{"compound": "C4H6O2S2", "space_group": "P-1", "system": "at a pressure of 4.5 GPa", "method": "r2SCAN+rVV10", "calculated minimum direct band gap [eV]": 2.635}
{"compound": "AgCs2SbF6", "space_group": "Fm-3m", "method": "LDA", "calculated minimum direct band gap [eV]": 2.844}
{"compound": "ZnMgPbSe3", "space_group": "P3m1", "system": "lattice parameters set to PbCdZnSe3 values", "method": "PBEsol", "calculated minimum direct band gap [eV]": 1.422}
{"compound": "Sn2CaSe3", "space_group": "P-3m1", "method": "HSE06", "calculated minimum direct band gap [eV]": 0.780, "median optical excitation energy [eV]": 3.531}